formula; space group; method; volume [Å³/atom]
ZnAl₂SnP₄; I4̄2m; PBEsol; 21
Cu₂CdSiO₄; C2/m; PBE0; 12